1. exchange equilibrium [Hf(OH)₆]^2- + H₂O₂ <=> [Hf(O₂)(OH)₄(H₂O)]^2- + H₂O in aqueous medium, ligand, in any protonation state: peroxide: ωB97M-V/SMD//B3LYP-D4 with no outer waters (remark: not checked against measurements, and ωB97M-V/SMD's mean absolute error on binding constants is 8.1 log units) log10 of the equilibrium constant at 25 °C 2.8, standard Gibbs energy of reaction at 25 °C -16.2 kJ/mol